Calculated properties

Calculations on iridium incorporated on the hafnium sublattice in 1T-HfS$_2$ with r²SCAN+rVV10 yield a Bader charge on Ir for defect charge state q = -1 of 0.59 e.
With r²SCAN+rVV10, we obtain for iridium incorporated on the germanium sublattice in ordered GeSe$_{0.25}$S$_{0.75}$ (space group P-1, no. 2) (at the 2i position of the ordered alloy, a site surrounded by 2 S and 1 Se atoms at 2.48 Å on average) a Bader charge on Ir for defect charge state q = +1 of 0.25 e, a Bader charge on Ir for defect charge state q = 0 of 0.12 e, a Bader charge on Ir for defect charge state q = -1 of -0.01 e, a Bader charge on Ir for defect charge state q = -2 of -0.13 e and a Bader charge on Ir for defect charge state q = -3 of -0.26 e.